| Compound | System | Functional | Smallest Te–F Wiberg bond index (WBI) | Te–F Wiberg bond index (highest value) | Tellurium–hydroxo Wiberg bond order (WBO) |
|---|---|---|---|---|---|
| [TeF4(OH)]⁻ in aqueous solution | distorted square pyramidal, S = 0 | ωB97M-V/SMD//B3LYP-D4 with no outer waters | 0.43 | 0.45 | 0.73 |